{"compound": "hafnium indium carbide MAX phase", "method": "PET-MAD-S 1.6 (machine-learned potential)", "formation energy from the elements [eV per atom]": -0.8}
{"compound": "Ru2RhCo", "space_group": "Pmm2", "method": "vdW-DF-C09", "remark": "doubtful: it includes the strain energy of another functional's geometry", "formation energy from the elements [eV per atom]": 0.1}